Calculated properties

When a free-standing Hf$_{0.5}$Zr$_{0.5}$O$_2$ slab (parent phase: tetragonal P42/nmc, orientation: (110), cation layers: 4) (hkl relative to a 3.6 Å × 3.6 Å × 5.2 Å cell, alternating Hf and Zr cation planes, each surface covered with 2 H$_2$O per 26 Å² cell) is calculated with one-shot HSE06 on r²SCAN+rVV10 orbitals and geometries (remark: not checked against measurements), the energy relative to the bulk monoclinic (P21/c) phase and free H2O at 0 K is 75.7 meV per cation and the energy of the crystal that it was cut from relative to the bulk monoclinic (P21/c) phase is 125.9 meV per cation.

We ran LDA on r²SCAN+rVV10 geometries on an m-ZrO$_2$ (111) slab in vacuum (P21/c, 5 cation layers) (4 H$_2$O(ads) per side per cell, cell area 49 Å²) (remark: not checked against measurements) and found that its energy relative to the bulk monoclinic (P21/c) phase and free H2O at 0 K is -157.5 meV per cation.

We ran r²SCAN+rVV10 on an m-HfO$_2$ (100) slab in vacuum (P21/c, 6 cation layers) (2 H$_2$O(ads) per side per cell, cell area 27 Å²) (remark: not checked against measurements) and found that its energy relative to the bulk monoclinic (P21/c) phase and free H2O at 0 K is -23.7 meV per cation.